Simulation summary

Y2SSe2 [R-3m] by LDA -> average electron effective mass 0.47 m_e
Ba2SrCl6 [P-62m], +3% shear strain between [1-100] and [0001] by r2SCAN -> static relative permittivity 9.7
monoclinic Li₂MgSe₄Zr [P2/m, #10] by PET-OMAD-S+D3(BJ) (machine-learned potential) -> volume per atom 18.9 Å^3/atom
hexagonal InLaO₃ [P6₃/mmc, #194], uniaxial [11-20] strain of -1% by PBEsol -> total energy per atom referenced to zero strain 0.656 meV atom⁻¹, uniaxial normal stress (compression negative) -1.360 GPa
NaRb2TlCl6 [R-3] by SG4 -> volume per atom 29.5 Å^3/atom
Nb6InSn [Pm-3], -2% uniaxial strain along [001] by r²SCAN+rVV10 -> volume per atom 18.4 Å^3/atom
Mg2HgZn3Se6 [P3m1] by evGW0@r²SCAN -> calculated lowest direct band-gap energy E_dir 1.527 eV
trigonal Ge₂Si₃Sn₃ [P3m1, #156], at a pressure of 1 GPa by r2SCAN (remark: without LO-TO splitting) -> ω_max(Γ) 378 cm^-1
hexagonal BSe [P6₃/mmc, #194] by LDA (remark: doubtful: it includes the strain energy of another functional's geometry) -> energy relative to the R-3m phase 1137 meV atom⁻¹
trigonal CN₂O₂Y₂ [P-3m1, #164], (0001) plane strained biaxially by +3% by r2SCAN -> volume per atom 14.5 Å^3/atom
rhombohedral AlBaInPd [R3m, #160] by PBEsol -> formation energy per atom -0.51 eV per atom
monoclinic AlBInP₃ [Cm, #8] by PBEsol -> minimum first-shell distance around Al 2.339 Å, longest Al–neighbour distance in the first coordination sphere 2.371 Å
monoclinic AuBrClINa₄ [P2/m, #10], uniaxial [001] strain of -0.8% by MACE-MPA-0 (machine-learned potential) -> total energy per atom referenced to zero strain 0.124 meV atom⁻¹, uniaxial normal stress (compression negative) -0.174 GPa
monoclinic PRuSe [P2₁/c, #14], in the unit cell of RuAsSe by CAM-B3LYP -> calculated bandgap energy 3.40 eV
cubic CH₄ [I-43m, #217], at a pressure of 1 GPa by vdW-DF3-opt2 (remark: doubtful: the pseudopotential, basis or grid may have caused an error) -> minimum optical phonon frequency ω_min at the Γ point (imaginary modes negative) 214.6 cm^-1
rhombohedral Pb₄SSeTe₂ [R-3m, #166] by r2SCAN (remark: doubtful) -> mh* (harmonic average over directions) 0.135 m_e